First-principles data

Formula	Symmetry	Method	Result
Pd3Sb	Fm-3m, No. 225	r²SCAN	formation energy from the elements -0.4 eV per atom
IrB3S3	Cmc21, No. 36	PBEsol	D_calc 6.39 g cm⁻³
Y3PbB	Pm-3m	r²SCAN	formation energy from the elements -0.6 eV per atom
fourfold vacancy beside Zr and Sc in Y2O3 at Δμ(O) = −2 eV	-	VASP (PBEsol, Makov-Payne)	first-electron trap depth 2.10 eV; relaxation energy E_rel of the first electron 0.890 eV; correlation energy (U) 0.706 eV; binding energy (BE) -0.120 eV